DFT results

AlGaO3 (Pnma)
functional: r2SCAN+rVV10
harmonic average of the effective mass of holes over crystal directions: 1.781 m0

corundum-type indium sesquioxide, (0001) plane strained biaxially by -2.4%
functional: GLLB-SC
harmonic average of the effective mass of holes over crystal directions: 1.370 m0

ordered Sn0.5Si0.5O2 (P21, #4), (010) plane strained biaxially by -0.5%
functional: GGA-PBEsol
harmonic average of the effective mass of holes over crystal directions: 4.707 m0
E(ε) − E(0): 0.267 meV atom⁻¹
mean in-plane stress (negative in compression): -0.228 GPa

InSbSe3 (R3m, #160)
functional: PBEsol+D3
harmonic average of the effective mass of holes over crystal directions: 0.275 m0

tin(IV) sulfide (I4/m, #87), uniaxial [001] strain of -0.75%
functional: GGA-PBEsol
harmonic average of the effective mass of holes over crystal directions: 0.690 m0
E(ε) − E(0): 0.385 meV atom⁻¹
uniaxial stress σ (positive in tension): -0.614 GPa

ZrO2 (P42/nmc), +1.12% shear strain between [110] and [001]
functional: GGA-PBEsol
remark: doubtful
harmonic average of the effective mass of holes over crystal directions: 1.545 m0

Mg3ZnS3Se (Pmm2), -1% biaxial strain in the (001) plane
functional: WC
remark: doubtful
harmonic average of the effective mass of holes over crystal directions: 0.890 m0

Ga2AlPAs2 (Cm, #8), +2% biaxial strain parallel to (001), zero out-of-plane strain
functional: GGA-PBEsol
harmonic average of the effective mass of holes over crystal directions: 0.148 m0
E(ε) − E(0): 8.962 meV atom⁻¹
mean in-plane stress (negative in compression): 3.267 GPa